r2SCAN0 gives orthorhombic iron orthosilicate (Pnma) (remark: in its own antiferromagnetic order) a net magnetic moment of 0.00 μB per atom.
rev-vdW-DF2 predicts that beta-triniobium octabromide has a net magnetic moment of 0.00 μB per atom.
PBE+U predicts that monoclinic Na₇Co₂O₆ (C2/c) (remark: in its own antiferromagnetic order) has a net magnetic moment of 0.00 μB per atom.
RPBE predicts that pyrochlore Cd₂Re₂O₇ (remark: in its own antiferromagnetic order) has a net magnetic moment of 0.00 μB per atom.
revPBE predicts that cubic FeV₂O₄ has a net magnetic moment of 0.00 μB per atom. In experiments on it, the saturation moment per atom is 0.279 μB (spinel, 4.2 K).
r2SCAN+rVV10 predicts that LiTi₂O₄ spinel has a net magnetic moment of 0.08 μB per atom.
HSE06 gives cubic gadolinium hexaboride (Pm-3m) (remark: in its own antiferromagnetic order) a net magnetic moment of 0.00 μB per atom.
PBE+D3 predicts that Gd2O3 (Ia-3) has a net magnetic moment of 0.00 μB per atom.
r2SCAN+D3 predicts that L12 Fe₃Pt has a net magnetic moment of 2.33 μB per atom. When Fe3Pt (Pm-3m) is measured, the saturation moment per atom is 2.24 μB (Cu3Au type, 0 K, ordered state).
vdW-DF3-opt2 gives Cu2Sb-type dimanganese antimonide a net magnetic moment of 0.49 μB per atom. In experiments on Mn2Sb (P4/nmm), the saturation moment per atom is 0.624 μB (Cu2Sb (C38) type, extrapolated to 0 K, magnetization).
rev-vdW-DF2 predicts that triclinic FeGe(OH)₆ (P1) has a net magnetic moment of 0.14 μB per atom.
B3LYP gives BaTm2CuO5 (Pnma) (remark: in its own antiferromagnetic order; 4f moments left out) a net magnetic moment of 0.00 μB per atom.
B3LYP predicts that Td-tungsten ditelluride (remark: it relaxed far from the starting structure) has a net magnetic moment of 0.00 μB per atom.
PBE0 gives HoRh (Pm-3m) (remark: 4f moments left out) a net magnetic moment of 0.00 μB per atom.
vdW-DF3-opt2 gives cubic MnIrSn (F-43m) (remark: in its own antiferromagnetic order) a net magnetic moment of 0.00 μB per atom.
r2SCAN+D3 gives orthorhombic CsGdHgSe₃ (Cmcm) (remark: in its own antiferromagnetic order) a net magnetic moment of 0.00 μB per atom.